* GaInB2P2Sb2 [P3m1, No. 156], superlattice with a 3 + 3 repeat: LDA ΔH_f 0.07 eV per atom
* GaTlSeTe, two-dimensional (2D) nanosheet: PBE+D3 (remark: doubtful) work function φ 4.54 eV
* ZnCdO2 [Cm]: GGA-PBE average nearest-neighbor distance around Zn (CN = 4) 2.028 angstrom
* PtS2, two-dimensional (2D) nanosheet, 2L, θ = 180°, S atop S: rev-vdW-DF2 conduction band minimum below the vacuum level 4.78 eV